Simulation summary

When monoclinic BaMoAgP₃ (P2, #3) is calculated with r²SCAN (remark: the magnetic order is undecided), the total magnetic moment per atom is 0.0 μ_B/atom.
We ran r2SCAN+U on Ni2FeOsO6 (R3) and found that its average volume per atom is 10 Å^3/atom.
We ran r²SCAN on monoclinic FeScGaAlN₄ (Pc, #7) and found that its formation energy is -1.0 eV per atom.
When K5AgS2 (I4/mcm) is calculated with HSE06, the theoretical band gap Eg is 1.8 eV.
We ran r²SCAN on orthorhombic Fe₃GaO₆ (Pna2₁, #33) and found that its largest atom-resolved magnetic moment is 3.81 μ_B, its Js is 0.56 T and its energy change from FM to the most stable non-FM ordering is -260 meV per magnetic atom.
We ran r2SCAN+rVV10 on orthorhombic Ti₂RuO₇ (Cmc2₁, #36) and found that its volumetric mass density is 4.71 g/cm^3, its energy above the convex hull of competing phases is 68 meV per atom and its E_coh is 5.99 eV per atom.
We ran r²SCAN on BaTaAg (P21/m) and found that its volumetric mass density is 7.90 g/cm^3, its energy above the convex hull of competing phases is 89 meV per atom, its E_coh is 4.38 eV per atom and its DOS(EF) is 0.86 per eV per atom.
When monoclinic Ba₄As₂Te (Cc, #9) (light: 638, lifetime: 1, gap: HSE06, bands: semilocal) is calculated with a photovoltaic cell's simulation (drift-diffusion, with HSE06's gap and AMSET on r2SCAN's bands), the monochromatic cell efficiency η at 638 nm is 48.2 %, the open-circuit voltage under 638 nm laser illumination is 1.21 V, the Jsc/Pin (638 nm laser) is 495 mA/W and the FF (laser, λ = 638 nm) is 80 %.